Computed values

crystal  symmetry  case  functional  remark  result
Ba2LaAgF8  I4/mmm  -  DFT-PBEsol  -  elastic constant C33 109.7 GPa; elastic constant C44 18.29 GPa; Poisson's ratio (Hill average) 0.364; longitudinal speed of sound in a polycrystal 4.098 km/s; transverse speed of sound in a polycrystal 1.897 km/s; elastic Debye temperature 244.7 K
Sc3InYN5  Imm2  -  DFT-PBEsol  -  mean electron mass 0.29 electron masses
CaZnO2  Cmcm  -  DFT-HSE06  -  volume 12.5 Å³ per atom
Pd4PtAg4  I4/mmm  uniaxial strain ε = +1% along [001]  DFT-HSE06  -  computed band gap 0.00 eV
Mn2N  P6_3/mmc  at a pressure of 4 GPa  TM  -  volume 8.6 Å³ per atom
TiAu2  I4/mmm  -  vdW-DF-cx  -  net moment 0.11 μB per atom
BaMgO2  P4/nmm  -  PBEsol+D3(BJ)  doubtful: it includes the strain energy of another functional's geometry  energy of formation -2.89 eV per atom
Zn5S4Te  I-4  -  DFT-PBEsol  -  elastic constant C33 97.70 GPa; elastic constant C44 44.07 GPa; Poisson's ratio (Hill average) 0.305; longitudinal speed of sound in a polycrystal 4.941 km/s; transverse speed of sound in a polycrystal 2.619 km/s; elastic Debye temperature 317.3 K